First-principles data

1. α-cristobalite SiO₂(101) slab with 4.9 single Si–OH groups per square nanometer of surface, reaction O-SiHCl2* + H → O-SiCl2* + H2 (hydrogen abstraction by a radical; following O-H* + SiHCl3 → O-SiHCl2* + HCl; the grafted Si is bonded to one O of the surface), 1.63 nm² cell: RPBE//r2SCAN+rVV10 (remark: not checked against measurements) transition-state energy above the adsorbed reactants 0.08 eV, E_TS relative to the separated reactants 0.10 eV, activation barrier for the reverse reaction, starting from the adsorbed products 0.76 eV, maximum rise in energy from any state to a later one on the full reaction and desorption profile 0.10 eV
2. H-covered Si(001)-2×1, reaction Si2H6(g) + H* → Si2H5* + H2(g) (exchange with a surface group; the molecule's Si atom gives one of its own H atoms to the leaving group, and takes the surface's) at a surface Si atom, 2.36 nm² cell: r2SCAN+rVV10 (remark: not checked against measurements) transition-state energy relative to the adsorbed state 2.18 eV, transition state energy with respect to the isolated reactants 1.84 eV, E_a,rev (from adsorbed products) 2.19 eV, maximum uphill energy along the full pathway through desorption, from any state to any later one 2.18 eV